Simulation summary

1. hydrogenated amorphous silicon carbonitride (SiCN:H) with 21% H (modelled as Si46N32C26H28), one CH4 molecule, at one cell's bottleneck, in a ring of 10 Si, 6 C and 4 N atoms, centred 1.82 Å from the nearest atom of the undisturbed glass, closest contact H to H 1.73 Å: r²SCAN+rVV10 (remark: not checked against measurements; the glass is a bond-switching model; for the intact gas, which may also react with the glass; counted from a lower form of the glass) diffusion energy barrier ΔE_diff (top of the easiest pathway through the glass, with the lowest-energy site as zero) 1.32 eV
2. ZnSnO₃ in non-crystalline form, one Ne atom: r²SCAN on r²SCAN+rVV10 geometries (remark: not checked against measurements; a learned potential made the glass; in some cells the energy may include a settling of the glass, or a lower site may be missing, or the gas only turns or shifts at the saddle) energy barrier for diffusion along the easiest path through the glass (highest point minus lowest-energy site, median of 3 supercells) 1.59 eV
3. Hf₂Si₂O₅N₂ in non-crystalline form, one Ar atom, at one cell's bottleneck, in a ring of 1 Hf, 5 Si, 4 N and 2 O atoms, centred 2.06 Å from the nearest atom of the undisturbed glass, closest contact Ar to O 2.43 Å: r²SCAN+rVV10 (remark: not checked against measurements; a learned potential made the glass; the energy may include a settling of the glass) diffusion energy barrier ΔE_diff (top of the easiest pathway through the glass, with the lowest-energy site as zero) 2.73 eV